At the r2SCAN level, VNi₂₀Al₂B₆ [F4̄3m] shows a calculated band gap of 0.00 eV.

According to r2SCAN0, Ba7Ca8SnO16 [Pmn21] has a calculated band gap of 3.76 eV.